Simulation summary

r2SCAN meta-GGA gives tungsten diboride (Pmmn) a CIELAB lightness L* of 75, an a* (CIELAB colour) of 1, a CIE 1976 b* coordinate of 2 and a CIELAB chroma of 2.
r2SCAN meta-GGA gives Ti4Ru3Zn intermetallic (Pmmm) a CIELAB lightness L* of 79, an a* (CIELAB colour) of 2, a CIE 1976 b* coordinate of -1 and a CIELAB chroma of 2.
r2SCAN meta-GGA gives Ba2PdAg intermetallic (Fm-3m) a CIELAB lightness L* of 75, an a* (CIELAB colour) of -1, a CIE 1976 b* coordinate of -2 and a CIELAB chroma of 3.
r2SCAN meta-GGA predicts that La5Ag5Zn2 (C2/m) has a CIELAB lightness L* of 82, an a* (CIELAB colour) of 1, a CIE 1976 b* coordinate of 11 and a CIELAB chroma of 11.
r2SCAN meta-GGA predicts that LaMgZnIn2 intermetallic (I-4m2) has a CIELAB lightness L* of 79, an a* (CIELAB colour) of -1, a CIE 1976 b* coordinate of 0.00 and a CIELAB chroma of 1.
r2SCAN meta-GGA predicts that lanthanum iridium zinc phosphide (La2Ir4ZnP3) (P-4m2) has a CIELAB lightness L* of 74, an a* (CIELAB colour) of 0.00, a CIE 1976 b* coordinate of 1 and a CIELAB chroma of 1.
r2SCAN meta-GGA gives Zr2BSe (R-3m) a CIELAB lightness L* of 68, an a* (CIELAB colour) of 3, a CIE 1976 b* coordinate of 0.00 and a CIELAB chroma of 3.
r2SCAN meta-GGA predicts that HfNbMo4 intermetallic (Cmmm) has a CIELAB lightness L* of 81, an a* (CIELAB colour) of 0.00, a CIE 1976 b* coordinate of -1 and a CIELAB chroma of 1.
r2SCAN meta-GGA predicts that titanium nickel indium nitride (Ti4NiInN2) (P-6m2) has a CIELAB lightness L* of 78, an a* (CIELAB colour) of -1, a CIE 1976 b* coordinate of 0.00 and a CIELAB chroma of 1.
r2SCAN+rVV10 predicts that magnesium indium telluride (MgInTe2) (R-3m) has a CIELAB lightness L* of 70, an a* (CIELAB colour) of 0.00, a CIE 1976 b* coordinate of 11 and a CIELAB chroma of 11.
r2SCAN meta-GGA predicts that Sr2GaAl intermetallic (P2_1/m) has a CIELAB lightness L* of 73, an a* (CIELAB colour) of -1, a CIE 1976 b* coordinate of 4 and a CIELAB chroma of 4.
r2SCAN meta-GGA gives tau-Co23B6 a CIELAB lightness L* of 82, an a* (CIELAB colour) of 0.00, a CIE 1976 b* coordinate of 3 and a CIELAB chroma of 3.
r2SCAN+rVV10 predicts that RuSb2Te (Immm) has a CIELAB lightness L* of 76, an a* (CIELAB colour) of 0.00, a CIE 1976 b* coordinate of -1 and a CIELAB chroma of 1.
r2SCAN+rVV10 gives Sn3AsTeS (P21/m) a CIELAB lightness L* of 76, an a* (CIELAB colour) of 1, a CIE 1976 b* coordinate of 1 and a CIELAB chroma of 1.
r2SCAN meta-GGA predicts that titanium niobium aluminum carbide (TiNb3Al2C2) (P3m1) has a CIELAB lightness L* of 72, an a* (CIELAB colour) of 3, a CIE 1976 b* coordinate of -2 and a CIELAB chroma of 4.
r2SCAN meta-GGA predicts that scandium zinc sulfide (Sc4ZnS2) (Cmcm) has a CIELAB lightness L* of 73, an a* (CIELAB colour) of 1, a CIE 1976 b* coordinate of 9 and a CIELAB chroma of 9.
r2SCAN meta-GGA gives platinum silicide (Pt3Si2) (Cmcm) a CIELAB lightness L* of 76, an a* (CIELAB colour) of 3, a CIE 1976 b* coordinate of 3 and a CIELAB chroma of 4.
r2SCAN meta-GGA predicts that La3Pd4Ga2 intermetallic (C2/m) has a CIELAB lightness L* of 76, an a* (CIELAB colour) of 4, a CIE 1976 b* coordinate of 8 and a CIELAB chroma of 9.
r2SCAN meta-GGA predicts that Ba3Rh4In2 intermetallic (C2/m) has a CIELAB lightness L* of 76, an a* (CIELAB colour) of 1, a CIE 1976 b* coordinate of -3 and a CIELAB chroma of 3.
r2SCAN meta-GGA gives V2PtC (R-3m) a CIELAB lightness L* of 82, an a* (CIELAB colour) of 5, a CIE 1976 b* coordinate of 4 and a CIELAB chroma of 6.
r2SCAN meta-GGA predicts that yttrium palladium oxide (Y4Pd2O) (P2_1/m) has a CIELAB lightness L* of 71, an a* (CIELAB colour) of 5, a CIE 1976 b* coordinate of 7 and a CIELAB chroma of 9.
r2SCAN meta-GGA gives Pd2Ag4Au5 (C2/m) a CIELAB lightness L* of 82, an a* (CIELAB colour) of 2, a CIE 1976 b* coordinate of 7 and a CIELAB chroma of 7.
r2SCAN meta-GGA gives lanthanum rhodium aluminum germanide (La3RhAl3Ge2) (P-62m) a CIELAB lightness L* of 77, an a* (CIELAB colour) of -1, a CIE 1976 b* coordinate of 2 and a CIELAB chroma of 2.
r2SCAN meta-GGA predicts that ScCo3C (Pm-3m) has a CIELAB lightness L* of 75, an a* (CIELAB colour) of 3, a CIE 1976 b* coordinate of 2 and a CIELAB chroma of 4.
r2SCAN meta-GGA gives Fe4Co3 intermetallic (I4/mmm) a CIELAB lightness L* of 76, an a* (CIELAB colour) of 2, a CIE 1976 b* coordinate of 0.00 and a CIELAB chroma of 2.
r2SCAN+rVV10 predicts that La4SbTeS2 (Imma) has a CIELAB lightness L* of 55, an a* (CIELAB colour) of -3, a CIE 1976 b* coordinate of -6 and a CIELAB chroma of 7.
r2SCAN meta-GGA gives LaAg2Al5 intermetallic (Immm) a CIELAB lightness L* of 84, an a* (CIELAB colour) of -2, a CIE 1976 b* coordinate of 1 and a CIELAB chroma of 3.
r2SCAN meta-GGA gives ScMgCu2Ga2 intermetallic (P-3m1) a CIELAB lightness L* of 75, an a* (CIELAB colour) of 6, a CIE 1976 b* coordinate of 2 and a CIELAB chroma of 6.
r2SCAN meta-GGA predicts that Na2AsS2 (C2/m) has a CIELAB lightness L* of 58, an a* (CIELAB colour) of 16, a CIE 1976 b* coordinate of 22 and a CIELAB chroma of 27.
r2SCAN meta-GGA predicts that samarium osmium silicide (SmOs2Si2) (I4/mmm) has a CIELAB lightness L* of 68, an a* (CIELAB colour) of 2, a CIE 1976 b* coordinate of 1 and a CIELAB chroma of 2.
r2SCAN meta-GGA predicts that La3Pd2Cu4 (C2/m) has a CIELAB lightness L* of 73, an a* (CIELAB colour) of -2, a CIE 1976 b* coordinate of -4 and a CIELAB chroma of 5.
r2SCAN meta-GGA predicts that strontium copper silver arsenide (SrCuAgAs2) (P4/nmm) has a CIELAB lightness L* of 64, an a* (CIELAB colour) of -6, a CIE 1976 b* coordinate of -9 and a CIELAB chroma of 11.